Computed values

* InGa3AlN5 in Imm2, neutral Al vacancy, 50-atom cell, from the pure elements: SevenNet-l3i5+D3(BJ) (machine-learned potential) E$_f$ 8.85 eV
* CdAl2S3Se in P1, neutral Cd vacancy, 35-atom cell, from the pure elements: r2SCAN-L (remark: doubtful: it includes the strain energy of another functional's geometry) E$_f$ 4.05 eV
* lead tin selenide (Pb$_7$SnSe$_8$) in #2, V$_\text{Se}^{0}$ defect (site 3 of 4), 32-atom supercell, referenced to the pure elements: DFT-PBEsol (remark: doubtful) E$_f$ 2.06 eV
* Ta2Nb4As3P3 in C2, neutral As-on-Nb antisite (site 3 of 3), 36-atom cell, from the pure elements: PET-OMat-S+D3(BJ) (machine-learned potential) E$_f$ 3.88 eV
* ordered NbAs$_{0.25}$P$_{0.75}$ in #6, V$_\text{P}^{0}$ defect (site 3 of 6), 32-atom supercell, referenced to the pure elements: DFT-r2SCAN E$_f$ 4.35 eV
* Zr2TiGeO8 in Cmm2, neutral Zr vacancy (site 2 of 2), 24-atom cell, from the pure elements: DFT (LDA) (remark: doubtful: it includes the strain energy of another functional's geometry) E$_f$ 16.61 eV
* Y-Cu-Zn compound YCu$_{11}$Zn in #2, B$_\text{i}^{0}$ defect, 26-atom supercell, referenced to the pure elements: PET-OMat-S (machine-learned potential) E$_f$ 1.09 eV
* nickel aluminum germanide (Ni$_9$Al$_2$Ge) in #123, Al$_\text{Ni}^{0}$ defect (site 2 of 4), 48-atom supercell, referenced to the pure elements: DFT-r2SCAN E$_f$ -0.77 eV